Calculated properties

* amorphous InGaZnO4 quenched at 3 K/ps, Zn atom (bonded to 4 O at 1.88 to 2.00 Å), defect-free, quenched sample 8: r²SCAN (remark: such values missed their lab check; a learned potential made the glass) quadrupole coupling C_Q of ⁶⁷Zn -18.6 MHz, field-gradient asymmetry η 0.85